DFT results

compound	system	theory	remark	ΔE_vac (adsorbate-covered minus adsorbate-free surface) [eV]
hydroxylated m-HfO2(-111) slab with 2.3 singly coordinated and 2.3 bridge-bonded OH groups per nm² of surface	intact adsorbed NF3, coverage 0.76 per nm²	r2SCAN on r2SCAN+rVV10 geometries	at best metastable, as a reacted form is lower	-0.10
amorphous SiO2 with a surface OH density of 4.1 nm⁻²	adsorbed product of the step O-Si(nPr)Cl2* + H2O → O-Si(nPr)Cl(OH)* + HCl (earlier: Si(nPr)Cl3 binds at O-H and loses Cl as HCl), coverage 0.69 per nm²	r2SCAN on r2SCAN+rVV10 geometries	one small patch, and a learned potential made the glass; the surface is metastable, as it has a lower form; the product may have lower forms	0.00
Si(100)-(2×1), with one OH and one H on each dimer, and every OH on the same side of the row	intact adsorbed MoO2Cl2, coverage 0.85 per nm²	r2SCAN on r2SCAN+rVV10 geometries	at best metastable, as a reacted form is lower	0.48
clean (0001) face of Al2O3 in the alpha phase	reacted WF6 (split into F4W (on Al and O) and 2 × F (on Al)), coverage 0.73 per nm²	r2SCAN on r2SCAN+rVV10 geometries	other products may be lower	1.31